* HfS2, nanosheet: PBE+D3(BJ) mean electron effective mass 0.42 m_e
* α-quartz SiO2 [P3221]: PBE+D4 (remark: doubtful: the differences between the cells may be largely numerical noise or rounding) mean electron effective mass 0.50 m_e; vs experiment: SiO2 (amorphous): electron mass 0.5 m_e (film, tunnelling effective mass, thermally grown thin oxide, Fowler-Nordheim tunnelling)